r2SCAN on r2SCAN+rVV10 geometries predicts that a surface O atom (bonded to Si, and to Hf of the adsorbate; 0.1 Å above the adsorbate-free surface's top heavy atom) beside the adsorbed product of the step O-Hf(MeCp)2(OMe)* + H2O → O-Hf(MeCp)(OH)(OMe)* + MeCpH (earlier: Hf(MeCp)2Me(OMe) binds at O-H and loses Me as CH4) on α-cristobalite SiO2(101) with 4.9 single silanols per nm² (coverage 0.61 per nm²) (remark: the product may have lower forms) has a ground-state QTAIM charge of O of -1.46 e and a Bader charge on O in the core-hole state, including the charge of the hole of -0.83 e.